Computed values

Calculations on a neutral bismuth-site vacancy (site 3 of 3) in a sheet of Bi$_{3}$SbS$_{6}$ (calculated in a cell of 30 atoms) with DFT-PBE (remark: doubtful) yield an electron work function of 5.40 eV. Calculations on the CsCl-type TiZn (110) surface (t$_{film}$ = 4.4 Å) with DFT-PBE yield an electron work function of 3.76 eV. Calculations on the PdNiSi$_{2}$ (010) surface (Pmc2$_{1}$, no. 26) (t$_{film}$ = 5.8 Å) with DFT-PBEsol yield an electron work function of 4.35 eV. Calculations on a (001) film of Ag (about 12 Å thick) with DFT-PBE yield an electron work function of 4.23 eV. With PW91, we obtain for the AuAg (11-20) surface (R-3m, no. 166) (t$_{film}$ = 8.8 Å) an electron work function of 4.63 eV. With DFT (LDA), we obtain for the Cu$_{2}$Ni$_{3}$Sn$_{2}$ (001) surface (C2/m, no. 12) (t$_{film}$ = 4.8 Å) an electron work function of 4.34 eV. Calculations on the ordered W$_{0.25}$Mo$_{0.75}$N (11-20) surface (P-6m2, no. 187) (t$_{film}$ = 5.7 Å) with DFT-PBEsol yield an electron work function of 4.35 eV. Calculations on the rutile-type vanadium(II) fluoride (001) surface (t$_{film}$ = 8.1 Å) with DFT-PBEsol yield an electron work function of 2.45 eV. With PBE+D3(BJ), we obtain for a 2D form of HfSnS$_{2}$Se$_{2}$ (P2/m, no. 10) (3-layer) an electron work function of 5.92 eV. With DFT-PBE, we obtain for the NbW (010) surface (Cmmm, no. 65) (t$_{film}$ = 6.8 Å) an electron work function of 4.68 eV. Calculations on the ordered Cs$_{0.5}$Rb$_{0.5}$ (100) surface (P4/mmm, no. 123) (t$_{film}$ = 13.9 Å) with DFT-PBE yield an electron work function of 2.13 eV. Calculations on the GeSiC (11-20) surface (P3m1, no. 156) (t$_{film}$ = 6.6 Å) with DFT-PBEsol yield an electron work function of 4.55 eV. With DFT-PBE, we obtain for the ordered W$_{0.5}$Mo$_{0.5}$Si$_{2}$ (110) surface (Cmme, no. 67) (t$_{film}$ = 7.9 Å) an electron work function of 4.80 eV. With DFT (LDA), we obtain for the (10-10) surface of TaN (P63/mmc) (10.1 Å film) an electron work function of 4.82 eV. When TaN (phase not stated) is measured, the work function is 4.3 eV (film, approximate, gate metal). With DFT-PBEsol, we obtain for a (0001)-oriented surface of cesium (Cs) (P6$_{3}$/mmc, no. 194) (t$_{film}$ = 4.4 Å) an electron work function of 2.25 eV. Measurements on Cs (Im-3m) find a work function of 2.14 eV (thermionic). With DFT (LDA), we obtain for the (110) surface of TiNbRu2 (P4/mmm) (6.6 Å film) an electron work function of 4.43 eV.